- Sc₂Y₆CN [P4/mmm]: SevenNet-0 (machine-learned potential) formation energy per atom -0.44 eV per atom
- AgPdSb₄ [P4/mmm]: SevenNet-l3i5 (machine-learned potential) formation energy per atom -0.07 eV per atom
- Ba2CaS3 [P-3m1]: RPA@r2SCAN formation energy per atom -2.47 eV per atom
- Ga₄PAsSb₂ [Amm2]: GGA-PBEsol formation energy per atom -0.18 eV per atom